DFT results

Formula, Symmetry, Theory, Second-order elastic constant C44 [GPa], Frequency of the highest optical mode at Γ in the computed cell [cm^-1], Mixing energy relative to InAl3O6 and InGa3O6 in the R3 structure [meV per atom], Poisson's ratio ν_H in the Hill approximation, Polycrystalline longitudinal elastic wave velocity v_l [km/s], Isotropic aggregate V_S [km/s]
rhombohedral ordered In0.5Al0.5GaO3, "R3, No. 146", SevenNet-l3i5 (machine-learned potential), 69.70, 647.3, -0.226, 0.310, 7.029, 3.686